First-principles data

r2SCAN+U run on ZnMn₂F₆ (space group #136), (001) slab, top layer a half layer of ZnF₂, then MnF₂, from the bulk band edges finished: electron affinity = 2.5 eV